Computed values

Calculations on a neutral hydrogen interstitial in SnInCu (R-3m) (24-atom cell) with HSE06 yield a density of states within about 0.4 eV of the Fermi level of 0.294 states/eV per atom.